Ba4Sr2N3H3 (C2/m) was studied in HSE06 (remark: doubtful: it includes the strain energy of another functional's geometry), where its energy of mixing from Ba2NH and Sr2NH in the P-3m1 structure equals 4.231 meV/atom.
BaSrNH (Cm) was studied in HSE06 (remark: doubtful: it includes the strain energy of another functional's geometry), where its energy of mixing from Ba2NH and Sr2NH in the P-3m1 structure equals 4.933 meV/atom.